We ran r²SCAN+rVV10//rev-vdW-DF2 on CH₂NH(a) → CH₂N(a) + H(a) on CoSi(100)-Co/Si (remark: not checked against measurements; the slab's lower magnetic state isn't used) and found that its Δ_rE for separately adsorbed species is 0.63 eV.

When a chromium dopant on an indium site in cubic In₂O₃ (charge 0, spin 3/2, on the In site with 6 O at a mean 2.18 Å, about S6 symmetry, nucleus: O with 4 In at 2.13 to 2.22 Å, 4.02 Å from the atom with the most spin, mean of 6 alike) is calculated with r²SCAN on HSE06 geometries, the C_Q(¹⁷O) is 1.47 MHz and the local spin population from Voronoi analysis is 0.000 electrons.

We ran binary-encounter-Bethe (BEB) theory on Hartree-Fock orbitals with an ωB97M-V threshold on gaseous AlH(NH2) (name: amidohydridoaluminium) (remark: not checked against measurements) and found that its total electron impact ionisation cross-section at 50 eV is 6.43 Å², its total electron impact ionisation cross-section at 70 eV is 6.45 Å², its total electron impact ionisation cross-section at 100 eV is 6.01 Å², its total electron impact ionisation cross-section at 200 eV is 4.51 Å², its total electron impact ionisation cross-section at 500 eV is 2.55 Å² and its total electron impact ionisation cross-section at 1000 eV is 1.52 Å².

When iPrOH adsorbed on bare α-Al2O3(0001) (coverage 0.73 per nm², intact) is calculated with r²SCAN+rVV10, the adsorption energy (negative if bound) is -1.83 eV.

We ran r²SCAN+rVV10 on wurtzite AlN doped with 33.3% Lu on the cation sites (stress-free, one quasi-random Al32Lu16N48 cell) and found that its effective coordination number of Al is 3.9, its mean Al bond length is 1.917 Å, its effective coordination number of Lu is 4.0, its mean Lu bond length is 2.165 Å, its effective coordination number of N is 3.6 and its mean N bond length is 1.962 Å.

When the reaction Mo((CH3)3CN)2(N(CH3)2)2* → Mo((CH3)3CN)2(N(CH3)2)* + N(CH3)2* on Mo(110) precovered with 3.4 C2H5 per nm² (1.75 nm² cell) is calculated with r²SCAN+rVV10//rev-vdW-DF2 (remark: the same calculation in rev-vdW-DF2 missed its lab check on clean surfaces' barriers; the layer rearranges into a higher form than its reference, and a lower one may exist; the barrier may be too high, as the path starts above the reactants' lowest state), the activation energy (E_a) relative to the adsorbed reactant state is 0.59 eV.

We ran harmonic transition-state theory on optB88-vdW//rev-vdW-DF2 on H loss from cyclo[CH(CH₂CH₃)CH₂CH₂CH₂CH₂]* to the surface, giving cyclo[C(CH₂CH₃)CH₂CH₂CH₂CH₂]* + H*, on Co(0001) (remark: the same calculation in rev-vdW-DF2 missed its lab check on barriers) and found that its log10 of the rate constant of the forward reaction in s⁻¹ at 200 °C is 0.6, its log10 of the rate constant of the forward reaction in s⁻¹ at 300 °C is 2.6, its log10 of the rate constant of the forward reaction in s⁻¹ at 400 °C is 4.0, its log10 of the reverse rate constant in s⁻¹ at 300 °C, per site at unit coverages is 8.4 and its log10 of the fraction of gas-phase collisions with the surface that lead to reaction at 300 °C is -6.7.

When the band of the Hf-O stretch of OH bonded to Hf (mixed with the torsion of OH bonded to Hf; one mode per cell) at the reacting site before the step OH* + EtSH → SEt* + H2O on hydroxylated (1̄11) face of monoclinic-phase HfO₂ with singly coordinated OH at 2.3 nm⁻² and bridging OH at 2.3 nm⁻² (1.3 nm² cell) is calculated with rev-vdW-DF2, the average bond length for the stretching mode is 2.050 Å.

When atomic O adsorbed on Ir(211) is calculated with rev-vdW-DF2 (remark: this method missed its lab check), the formation energy with H₂O(g) and H₂(g) as reference states is -0.20 eV.

When the gas-phase ligand-exchange reaction BF₃ + AlCl₃ → BClF₂ + AlCl₂F is calculated with collision-limit rate theory on r²SCAN-D4//ωB97X-D3(BJ) (remark: not checked against measurements; no saddle was found, and the real rate may be far lower), the log10 k_∞ at 100 °C (upper limit, k_∞ in cm³ molecule⁻¹ s⁻¹) is -14.1, the log10 k_∞ at 200 °C (upper limit, k_∞ in cm³ molecule⁻¹ s⁻¹) is -12.8, the log10 k_∞ at 300 °C (upper limit, k_∞ in cm³ molecule⁻¹ s⁻¹) is -12.0 and the log10 k_∞ at 400 °C (upper limit, k_∞ in cm³ molecule⁻¹ s⁻¹) is -11.4.

We ran HSE06 on r²SCAN geometries on an O atom (bonded to 1 In and 2 Ga; 3.43 Å from the defect) at interstitial H (charge +1; as a hydroxyl; nearest metals Ga at 2.5 Å, Zn at 2.5 Å, Zn at 2.7 Å, Ga at 2.8 Å and Ga at 3.0 Å) in amorphous-phase InGaZnO₄ (remark: such values missed their lab check; a learned potential made the glass; includes a lasting rearrangement of the glass) and found that its ¹⁷O C_Q is 5.81 MHz.

We ran HSE on interstitial O in amorphous In-Ga oxide (In:Ga = 1:1) (at a site where it rests at charge 0 as a peroxide ion, with O bonded to Ga at 1.89 Å, In at 2.21 Å, and O bonded to In at 2.15 Å, Ga at 2.27 Å, In at 2.37 Å) (remark: a learned potential made the glass; not checked against measurements, and a related check on crystals missed; one site in one model) and found that its (2−/0) thermodynamic transition level above the valence band edge is 1.63 eV.

When the phosphorus–cesium neutral-atom pair in isolation (lowest electronic state found, head-on collision, by centre-of-mass energy) is calculated with scalar-relativistic Hartree-Fock (remark: not checked against measurements), the distance of closest approach at 1 eV is 2.526 Å, the distance of closest approach at 3 eV is 2.215 Å, the distance of closest approach at 10 eV is 1.775 Å, the distance of closest approach at 30 eV is 1.470 Å, the distance of closest approach at 100 eV is 1.144 Å and the distance of closest approach at 300 eV is 0.838 Å.

When N(CH₃)₃/W(110) (1.14 nm² cell) is calculated with rev-vdW-DF2, the mean adsorption energy (per adsorbate, negative for favorable adsorption) at a surface density of 0.9 nm⁻² is -1.23 eV, the mean adsorption energy (per adsorbate, negative for favorable adsorption) at a surface density of 1.8 nm⁻² is -1.14 eV, the mean adsorption energy (per adsorbate, negative for favorable adsorption) at a surface density of 2.6 nm⁻² is -0.97 eV and the mean adsorption energy (per adsorbate, negative for favorable adsorption) at a surface density of 3.5 nm⁻² is -0.84 eV.

When the gas-phase reaction Al(N(CH3)2)2Cp → AlCp + CH3N(CH3)N(CH3)CH3 is calculated with RPBE//PBE0-D3(BJ) (remark: not checked against measurements), the reaction enthalpy at 298 K is 208.7 kJ/mol.

We ran DD-r²SCAN on an osmium dopant on a silicon site in β-Si₃N₄ (space group P6₃/m, #176) (net spin 2 μB at charge -4 and 1 μB at charge -5, in a metastable form at charge -4) (remark: one charge is never the lowest (negative U); an unsure charge correction; such barriers missed their lab check, and real ones can be far lower) and found that its Marcus barrier for conduction-band electron capture by the -4 charge state is 0.65 eV.

When a lead dopant on a silicon site in 4H-SiC (on the 2b site with 4 C neighbours at a mean 1.89 Å, in the growth that favours it most, with chemical potentials relative to the elements of 0 eV for Pb and -0.59 eV for Si) is calculated with r²SCAN with HSE06 band edges (remark: not converged with the cell's size; not checked against measurements), the formation energy in the 0 charge state with the Fermi level at the valence band maximum is 4.34 eV and the ΔH_f (E_F = E_VBM + E_g/2) is 4.34 eV.

We ran r²SCAN + T-matrix and Boltzmann transport on a lead dopant on a silicon site in zincblende Ge₀.₅Si₀.₅ (ordered model, neutral, 1e20 defects/cm³) (remark: this method missed its lab check; the real, disordered material conducts heat much less well) and found that its κ_L at 200 K is 50.9 W m-1 K-1, its κ_L at 400 K is 32.9 W m-1 K-1 and its κ_L at 600 K is 25.6 W m-1 K-1.

When *SiFI → *SiI + *F on TaSi₂(101̄2) (Si-terminated) is calculated with harmonic transition-state theory on r²SCAN+rVV10//rev-vdW-DF2 (remark: the same calculation in rev-vdW-DF2 missed its lab check on barriers; the surface itself rearranges), the log10 of the rate constant of the forward reaction in s⁻¹ at 200 °C is 8.6, the log10 of the rate constant of the forward reaction in s⁻¹ at 300 °C is 9.2, the log10 of the rate constant of the forward reaction in s⁻¹ at 400 °C is 9.7 and the log10 of the reverse rate constant in s⁻¹ at 300 °C, per site at unit coverages is 6.4.

When the lutetium–iridium neutral-atom pair in isolation (lowest electronic state found, relative to the separate atoms) is calculated with scalar-relativistic r²SCAN (remark: not checked against measurements), the pair potential V(r) at r = 1 Å is 265.4 eV.

When Al at the fcc Cu Σ19(331)[11̄0] symmetric tilt grain boundary (one solute atom per 1.11 nm²) is calculated with r²SCAN (remark: this method missed its lab check), the E_seg at the most favorable segregation site, relative to a substitutional site in bulk Cu (negative if bound) is -0.12 eV.

When cleavage of adsorbed cyclo[CH(SiI₃)CHCHCHCH] into adsorbed cyclopentadienyl and adsorbed SiI₃ on the Si-terminated NiSi₂(111) surface is calculated with RPBE//rev-vdW-DF2 (remark: not checked against measurements), the Δ_rE for separately adsorbed species is -0.36 eV.

We ran LDA on polar orthorhombic (Pca21) ZrO2 with La on 6.25% of the cation sites and compensating vacancies on 1.56% of the O sites ((001) film at +2% biaxial strain, one quasi-random Zr30La2O63 cell, single domain, axis 1 the long one and 3 along the polarization as counted from fluorite) (remark: not checked against measurements) and found that its C44 is 78 GPa, its C55 is 67 GPa and its C66 is 93 GPa.

When gaseous WH2F4 (name: tetrafluorodihydridotungsten) is calculated with ωB97M-V//ωB97X-D3(BJ) (remark: not checked against measurements), the IE_v is 11.99 eV, the adiabatic ionization energy (rearranged cation) is 8.76 eV, the vertical first electron affinity is 2.09 eV, the EA (adiabatic) is 2.65 eV and the anion vertical electron detachment energy (VEDE) is 3.21 eV.